Computed values

r2SCAN + Boltzmann transport with a constant mean free path run on ZrIn3 intermetallic in No. 139, cell and coordinates from the r²SCAN meta-GGA (remark: this method missed its lab check; the bands' parts of the mean Hall coefficient nearly cancel, so unequal scattering could change even its sign; so anisotropic that a polycrystal's value can lie far from the mean) finished: 295 K ordinary Hall coeff. (low field, B along a, − for electrons, + for holes) = -1.40 ×10⁻¹⁰ m³/C, low-field ordinary Hall coefficient RH at 295 K for B ∥ c = -1.25 ×10⁻¹⁰ m³/C, orientationally averaged weak-field ordinary Hall coefficient at 295 K = -1.35 ×10⁻¹⁰ m³/C
DFT (r2SCAN) run on W2C (ditungsten carbide) in No. 162 finished: enthalpy of formation = -0.01 eV/atom [lab value: W2C (hexagonal): formation enthalpy -26.4 kJ/mol (298 K)]
r2SCAN+rVV10 run on monoclinic HfO2, space group P21/c, doped with yttrium (6.25% of cation sites) and containing 1.56% compensating oxygen vacancies, lattice-matched to the polar phase's (111) plane under +1% biaxial strain, own minimum-energy orientation, cation disorder from a single Hf30Y2O63 SQS (remark: not checked against measurements) finished: average low-frequency dielectric constant at constant strain = 18.2, strain-clamped static relative permittivity normal to the film, long axis at about 55° and twofold axis at about 55° to the normal, which lies in the obtuse angle = 19.3, direction-averaged optical permittivity = 4.68, smallest eigenvalue of the static εr tensor at zero strain change = 16.0, intermediate principal clamped static permittivity ε^S = 18.7, largest eigenvalue of the static dielectric tensor at fixed strain = 19.9
rev-vdW-DF2 run on surface reaction CH3OH_ads → CH3O_ads + H_ads on Mo(110) with 6.2 × 10¹⁴ cm⁻² of preadsorbed Br, supercell area of 1.12 nm² (remark: this method missed its lab check on clean surfaces' barriers; any barrier to entering the layer is left out) finished: transition-state energy relative to the gas-phase reactant = -0.38 eV
DD-r2SCAN + one-dimensional multiphonon theory with HSE06 coupling run on β-silicon nitride, H_i, total spin moment of 1 μB in the 0 charge state and 0 μB in the -1 charge state, with a metastable structure in the 0 charge state (remark: one charge is never the lowest (negative U); such values missed their lab check badly, and real capture can be far faster) finished: electron capture cross section by direct multiphonon emission at 300 K for the defect in charge state 0 = 3.6e-22 cm²
r2SCAN+rVV10 run on otherwise hydrogen-terminated Ge(110) surface, band of the antisymmetric deformation of SiH3 bonded to Ge (2 modes per cell) at the reacting site before the step SiH3* → SiH* + H2(g) (at two bonded surface atoms (Ge-SiH3 and Ge-H)), 1.4 nm² surface cell finished: harmonic freq. (intensity-weighted avg.) = 934 cm⁻¹, harmonic frequency with H replaced by D = 670 cm⁻¹
DFT (r2SCAN) run on amorphous-phase Ga2O3, Ga atom (bonded to 5 O; 2.16 Å from the defect) at an O vacancy holding one H (charge -1; as H on metal; the missing O was bonded to 3 Ga; nearest metals Ga at 1.7 Å, Ga at 1.9 Å, Ga at 2.2 Å, Ga at 2.7 Å and Ga at 3.2 Å) (remark: not checked against measurements; a learned potential made the glass; metals trap two of the electrons, and in HSE06 such forms are almost never as stable as charge +1; without the cell's charged background, about 0.2 eV higher per unit of positive charge; with the core hole its sign may differ) finished: ΔEB(Ga 1s, initial state) with respect to the pristine-film Ga average = -0.24 eV, ΔEB(Ga 1s, initial state) with respect to the same site in the defect-free cell = -0.15 eV
transition-state theory on rev-vdW-DF2//r2SCAN+rVV10 run on Ru (0001), bare, reaction Ru(cymene)(chd) → C16H21Ru* + H* (by C-H scission; Ru(cymene)(chd) = (1,3-cyclohexadiene)(p-cymene)ruthenium), A = 1.01 nm², P = 10 Pa (remark: this method missed its lab check on sticking probabilities; a higher saddle may lie on the way; crowded by its periodic images; the adsorbed molecule has a nearly broken bond; with estimated vibrations) finished: Ea(from adsorbed state, 250 °C) in the Arrhenius rate law = 0.77 eV, log10 of the rate constant from the adsorbed state in s⁻¹ at 250 °C = 5.3
DFT-PBEsol run on Cl-covered Si(001)-2×1, band of the symmetric Ge-H stretch of GeH3 bonded to Ge (one mode per cell) at the reacting site after the step GeH4(g) + Cl* → GeH3* + HCl(g) (at a surface Ge atom next to Si), 2.4 nm² cell (remark: not checked against measurements; the product may have lower forms; rough, from few k-points) finished: absolute IR intensity A per cell (E ∥ surface, both directions summed) = 2.4 km/mol
r2SCAN+rVV10//rev-vdW-DF2 run on ScBr3 (scandium bromide) in No. 148 (remark: not checked against measurements; has imaginary modes; counts from a magnetic state of an element, which rev-vdW-DF2 finds nonmagnetic) finished: enthalpy of formation (from solid Sc and Br₂ gas) = -2.19 eV/atom
B2GP-PLYP-D3(BJ)//ωB97X-D3(BJ) run on InCl3⁺ + PH3 + 2e⁻ channel in electron ionization of gas-phase InCl3(PH3) (remark: not checked against measurements) finished: Eth (thermochemical, 0 K) = 11.78 eV
r2SCAN molecular dynamics run on bare W(110), one impact of a neutral 25 eV Cl atom, incident along the normal, aimed at a point 0.1 Å from the highest W atom, on a line that passes 0.10 Å from W at the top and 1.48 Å from W 2.1 Å below the top, slab at 0 K, depths below the host's highest atom, negative above it (remark: one trajectory, not a mean) finished: slab kinetic energy at 0.7 fs = 0.00 eV, slab kinetic energy at 5.9 fs = 0.00 eV, slab kinetic energy at 11 fs = 0.01 eV, slab kinetic energy at 16.3 fs = 0.04 eV, slab kinetic energy at 20.4 fs = 2.78 eV, slab kinetic energy at 27.4 fs = 11.99 eV
r2SCAN-D4//ωB97X-D3(BJ) run on the gas-phase dissociation Ga(SiH3)3 → Ga(SiH3)2 + SiH3 (remark: not checked against measurements) finished: bond dissociation energy at 0 K = 2.66 eV
PBE0-D3(BJ)//ωB97X-D3(BJ) run on reaction MoOBr2(g) → MoBr2(g) + O(g) (remark: not checked against measurements) finished: bond dissociation energy at 0 K = 6.42 eV
harmonic transition-state theory on RPBE//rev-vdW-DF2 run on the reaction NbCl2* + H* → NbCl* + HCl* on Si-terminated NbSi2(10-12) finished: log10 of the reverse rate constant in s⁻¹ at 300 °C, per site at unit coverages = 9.6
LAK on r2SCAN geometries run on amorphous InGaZnO4 of low density (5.53 g/cm³), O atom (bonded to 3 In at 2.09 to 2.17 Å), defect-free, quenched sample 1 (remark: such values missed their lab check; a learned potential made the glass) finished: oxygen-17 quadrupolar coupling C_Q = 5.41 MHz